First-principles data

| crystal | symmetry | case | method | result |
|---|---|---|---|---|
| (1 1 0) CuCrTeO6 surface | Pc, #7 | - | r2SCAN+U | surface energy 0.81 J/m2 |
| Sr2GaBr | Cmcm, #63 | - | DFT-HSE06 | calculated band gap 0.00 eV |
| Bi3SiS6 | P-1 | (01-2) surface | band alignment in G0W0 (on r2SCAN's bands) | ionisation energy by G0W0 6.08 eV; electron affinity by G0W0 at the most stable face 4.45 eV |
| Na6MgO4 | P6_3mc, #186 | - | r2SCAN+rVV10 | density 2.64 g/cm³; energy above competing phases 15 meV/atom; cohesive energy 3.49 eV/atom |